Computed values

Q: What does DFT (PBEsol) give for SrMgZnGa2 (I-4m2)?
A: The density of states within about 0.2 eV of the Fermi level is 0.401 states/eV per atom.

Task: estimate the DD-RSH-CAM result for a neutral indium vacancy (site 4 of 8) in In8Te3Se4S (P3m1, trigonal) (48-atom cell).
Answer: largest spin moment on one atom 0.105 μB

Q: What does PET-MAD-S 1.6 (machine-learned potential) give for HgZnCd4Se5Te (Cm, monoclinic)?
A: The volume is 28.9 Å³/atom.

Q: What does hybrid DFT (HSE06) give for Rh substituting for W (6-fold site) in La2W2O9 (P-1) (1 in 4)?
A: The lattice constant a is 6.994 Å, the lattice constant b is 7.385 Å, the lattice constant c is 7.295 Å, the mean distance from the doped site to its 6 nearest neighbours is 1.924 Å and the change in volume per atom is -0.221 %.

Task: estimate the TASK result for Hf substituting for K in KNbO3 (Amm2) (25% Hf) (remark: doubtful).
Answer: net spin moment of the cell 3 μB

Task: estimate the DFT (r2SCAN) result for the (11-20) SnTi4PN2 surface (P-6m2, hexagonal) (4.7 Å film).
Answer: mean distance to the nearest neighbour 2.157 Å, distance between the film's outermost nuclei 3.949 Å and shortest distance between two atoms 1.922 Å

Task: estimate the hybrid DFT (HSE06) result for the (100) Cu5Pd7 surface (C2/m, monoclinic) (3.6 Å film) (remark: doubtful: it includes the strain energy of another functional's geometry).
Answer: surface energy 1.56 J/m2

Task: estimate the DFT (r2SCAN) result for substitutional copper on the manganese site in MnSe (I-4m2, tetragonal) (1 in 16).
Answer: substitution energy 1.97 eV